First-principles data

[rev-vdW-DF2] bare (111) surface of Cu2O, ordered monolayer of the carboxylic acid C3H6O2 (R-COOH → RCOO* + H*, R = ethyl, H* on a surface anion) (remark: this kind of calculation missed its lab check; a non-stoichiometric surface may be more stable; at one density or more, not every molecule is bonded to the surface; at one density or more, protons moved, so the layer isn't quite the equation's product; at one density or more, includes a rearrangement of the surface): coverage Γ with the lowest energy per adsorbed molecule (3.23 or 4.84) = 3.23 molecules/nm²
[r²SCAN] low-density amorphous InGaZnO4 (5.24 g/cm³), O atom (neighbours Zn at 1.97 Å (which has 4 O), Zn at 1.98 Å (4 O), In at 2.16 Å (6 O), In at 2.18 Å (5 O); 3.59 Å from the defect) at an O vacancy (charge +1; the missing O was bonded to 2 In and 1 Zn; nearest metals In at 2.0 Å, In at 2.0 Å, Zn at 2.2 Å, Zn at 3.1 Å and Ga at 3.1 Å) (remark: a learned potential made the glass; this form is never the stable one in HSE06): s-orbital spin population in the atom's PAW sphere = 0.006 electrons, α minus β p-electron population in the atom's PAW sphere = 0.039 electrons